Computed values

hybrid DFT (HSE06) predicts that HfY2O5 in Pnma, No. 62 has a calculated bandgap of 5.5 eV.

DFT (r2SCAN) gives CoTmC2 in Amm2, No. 38 an elastic constant C44 of 154 GPa, an elastic constant C55 of 90.0 GPa and an elastic constant C66 of 90.5 GPa.

DFT (r2SCAN) predicts that ScAu5 in Cmmm has a number of electrons in occupied 3d states per Sc atom of 1.8, a centroid of the occupied Sc 3d PDOS (E_F = 0) of -3.19 eV, a number of electrons in occupied 5d states per Au atom of 9.7 and a centroid of the occupied Au 5d PDOS (E_F = 0) of -4.67 eV.

hybrid DFT (HSE06) gives Cs2Si2Se5 in C2/c, No. 15 a calculated smallest direct band-gap energy E_g,dir of 3.54 eV and a calculated energy gap including spin-orbit interaction of 3.52 eV.

DFT (r2SCAN) gives YFeIr in Imma a maximum ρλ over the transport axes of 16.6 ×10⁻¹⁶ Ω m² and a transport spin polarization of 8 %.

r2SCAN+rVV10 shifted to the HSE06 gap predicts that RbSnBrF2 in P21/m has a direct optical absorption onset E_onset at 1 μm⁻¹ of 3.96 eV, a calculated absorption onset energy minus bandgap of 0.03 eV, a direct optical absorption onset E_onset at 10 μm⁻¹ of 4.00 eV, a direct absorption coefficient at 589 nm of 0.00 per μm and a limiting efficiency of a 0.5-micrometre-thick solar cell based on the direct absorption spectrum of 0.0 %.

DFT (r2SCAN) predicts that Au4Ag3Mn in I4/mmm, No. 139 has a mean Bader atomic volume of manganese of 11.4 Å^3, a mean Bader atomic volume of silver of 16.0 Å^3 and a mean Bader atomic volume of gold of 19.5 Å^3.

DFT (r2SCAN) gives Sc12Co6Zn in Im-3 a Bader partial charge averaged over Sc sites of 1.24 e, a Bader partial charge averaged over Co sites of -1.87 e and a Bader partial charge averaged over Zn sites of -2.45 e.

hybrid DFT (HSE06) gives MgHgSe2 in P21/m a calculated bandgap of 1.4 eV.

DFT (r2SCAN) predicts that MnPd8As2 in Cm has a number of electrons in occupied 4p states per As atom of 3.4 and a centroid of the occupied As 4p PDOS (E_F = 0) of -4.96 eV.

DFT (r2SCAN) gives Al2In4La3 in C2/m, No. 12 an elastic constant C46 of 1.9 GPa.

r2SCAN+rVV10 predicts that C10H8CoN2O6V2 in P-1, No. 2 has an average electron effective mass of 12.00 m0.